We ran DFT (PBEsol) on Co3Cr [Pm-3m] and found that its density of states within about 0.2 eV of the Fermi level is 1.466 states/eV per atom and its mean Fermi velocity is 2.109 10⁵ m/s.